S_As point defect close to the Al2O3/In0.5Ga0.5As(001) interface, As-terminated on the In0.5Ga0.5As side, 4.0 Å into the In0.5Ga0.5As from interface 1, the upper As-terminated (001) face of In0.5Ga0.5As against Al2O3 by DFT (r2SCAN) (remark: one site in one model; one charge is only metastable; the same calculation in HSE06 missed its lab check) => +1/0 CTL relative to the In0.5Ga0.5As VBM 0.71 eV, +1/-1 CTL relative to the In0.5Ga0.5As VBM 0.74 eV, 0/-1 CTL relative to the In0.5Ga0.5As VBM 0.77 eV